DFT results

1. antifluorite ORb2: r2SCAN+rVV10 gap slope with pressure 107 meV/GPa, calculated gap slope with log volume -3.24 eV, calculated least direct gap slope with log volume -4.94 eV, hydrostatic bulk modulus 30.2 GPa
2. dolerophanite (Cu2O5S): r²SCAN gap slope with pressure 2.3 meV/GPa, calculated gap slope with log volume -0.15 eV, calculated least direct gap slope with log volume -0.17 eV, log moment slope with log volume 0.09, hydrostatic bulk modulus 67.2 GPa
3. CrF5MgS (space group P-1): r2SCAN+U gap slope with pressure 7.7 meV/GPa, calculated gap slope with log volume -0.39 eV, calculated least direct gap slope with log volume -0.76 eV, log moment slope with log volume 0.02, hydrostatic bulk modulus 51.0 GPa
4. BaF7Sr2 (space group C2/m): r²SCAN gap slope with pressure 48.3 meV/GPa, calculated gap slope with log volume -2.87 eV, calculated least direct gap slope with log volume -2.92 eV, log moment slope with log volume 0.03, hydrostatic bulk modulus 59.4 GPa
5. KAl(SeO4)2 (space group P-3): r²SCAN gap slope with pressure 8.2 meV/GPa, calculated gap slope with log volume -0.19 eV, calculated least direct gap slope with log volume -1.37 eV, hydrostatic bulk modulus 22.6 GPa
6. C8H12N2O2 (space group P21/c): r2SCAN+rVV10 gap slope with pressure -44.9 meV/GPa, calculated gap slope with log volume 0.60 eV, calculated least direct gap slope with log volume 0.48 eV, hydrostatic bulk modulus 13.4 GPa
7. Mg2N4ScTa (space group P2/m): r²SCAN gap slope with pressure -7.3 meV/GPa, calculated gap slope with log volume 1.46 eV, calculated least direct gap slope with log volume 1.46 eV, hydrostatic bulk modulus 201 GPa
8. Hf2K2O5 (space group Pnna): r²SCAN gap slope with pressure 8.8 meV/GPa, calculated gap slope with log volume -0.80 eV, calculated least direct gap slope with log volume -0.98 eV, hydrostatic bulk modulus 90.9 GPa
9. CsBa2SnS4Cl (space group I4/mcm): r2SCAN+rVV10 gap slope with pressure 52.0 meV/GPa, calculated gap slope with log volume -1.79 eV, calculated least direct gap slope with log volume -1.95 eV, hydrostatic bulk modulus 34.5 GPa
10. Ag3P11 (space group Cm): r²SCAN gap slope with pressure -33.6 meV/GPa, calculated gap slope with log volume 1.95 eV, calculated least direct gap slope with log volume 0.19 eV, hydrostatic bulk modulus 58.1 GPa
11. CuO2Pd (space group Pmna): r²SCAN gap slope with pressure 6.8 meV/GPa, calculated gap slope with log volume -1.12 eV, calculated least direct gap slope with log volume -1.43 eV, log moment slope with log volume 0.12, hydrostatic bulk modulus 166 GPa
12. AuBa2LaO6 (space group Fm-3m): r²SCAN gap slope with pressure 32.5 meV/GPa, calculated gap slope with log volume -4.24 eV, calculated least direct gap slope with log volume -4.20 eV, hydrostatic bulk modulus 131 GPa